Simulation summary

Formula & Space group & Method & Result \\
\hline
Na4IrO4 & I4/m & r2SCAN and HSE06 & clamped-ion dielectric permittivity ε(∞) 3.52; ionic contribution to the dielectric constant 4.36; index of refraction (n) 1.87; optical birefringence 0.328; reflectivity below the band gap 0.093; electronic polarisability 12.9 Å³ per formula unit \\
gallium vanadate & I$\bar{4}$ & hybrid DFT (HSE06) & clamped-ion dielectric permittivity ε(∞) 2.67; index of refraction (n) 1.63; optical birefringence 0.015; reflectivity below the band gap 0.058; electronic polarisability 9.97 Å³ per formula unit \\
Zr$_2$O(AsO$_4$)$_2$ & C2/m & hybrid DFT (HSE06) & clamped-ion dielectric permittivity ε(∞) 3.26; index of refraction (n) 1.81; optical birefringence 0.049; reflectivity below the band gap 0.082; electronic polarisability 19.1 Å³ per formula unit \\
K$_3$Gd(BH$_4$)$_6$ & P2$_1$/c & r2SCAN and HSE06 & clamped-ion dielectric permittivity ε(∞) 2.51; ionic contribution to the dielectric constant 4.49; index of refraction (n) 1.59; optical birefringence 0.009; reflectivity below the band gap 0.051; electronic polarisability 28.7 Å³ per formula unit \\
Cu$_2$BeSiSe$_4$ & I$\bar{4}$2m & hybrid DFT (HSE06) & clamped-ion dielectric permittivity ε(∞) 7.02; index of refraction (n) 2.65; optical birefringence 0.096; reflectivity below the band gap 0.204; electronic polarisability 25.1 Å³ per formula unit \\
Zn2(SeO4)(TeO3) & P21 & hybrid DFT (HSE06) & clamped-ion dielectric permittivity ε(∞) 3.30; index of refraction (n) 1.82; optical birefringence 0.067; reflectivity below the band gap 0.084; electronic polarisability 15.5 Å³ per formula unit \\
La2Ti2O7 & Cmc21 & DFT (r2SCAN) & clamped-ion dielectric permittivity ε(∞) 5.15; ionic contribution to the dielectric constant 53.2; index of refraction (n) 2.27; optical birefringence 0.101; reflectivity below the band gap 0.151; electronic polarisability 19.3 Å³ per formula unit \\
EuMoO4F & P21/c & r2SCAN and HSE06 & clamped-ion dielectric permittivity ε(∞) 3.42; ionic contribution to the dielectric constant 7.05; index of refraction (n) 1.85; optical birefringence 0.050; reflectivity below the band gap 0.089; electronic polarisability 10.9 Å³ per formula unit \\